When AlB2-type CrB2 (P6/mmm) (+0.75% biaxial strain in the (11-20) plane) is calculated with HSE06 hybrid DFT, the calculated energy gap is 0.00 eV. When unstrained CrB2 (P6/mmm) is measured, the band gap is 0 eV (a metal, no gap).

When rhombohedral GaIn6P2As5 (R3m) is calculated with r2SCAN meta-GGA, the a is 4.234 Å, the c lattice constant is 72.71 Å, the density is 5.274 g/cm³ and the average nearest-neighbor distance ⟨dNN⟩ is 2.562 Å.